Calculated properties

transition-state theory on r²SCAN+rVV10 (no better than guessing on published processes) run on bare TiN(100) substrate compared with an amorphous Si3N4 substrate exposing 4.3 NH2 and 4.3 NH sites per nm², initial uptake of tricarbonyl(trimethylenemethane)ruthenium after the inhibitor butylamine (100 Pa; a full layer wherever it stays), partial pressure of the precursor: 10 Pa (remark: this method missed its lab check on sticking probabilities; first steps on ideal surfaces, not a film's selectivity; one patch of a glass that a learned potential made; the slab has a lower form; this approach missed its lab check on selectivity; uptake on Si3N4 is rough; uptake on TiN(100) may be too low) finished: log10 of the uptake rate on TiN(100) over that on Si3N4 (250 °C) = -28.1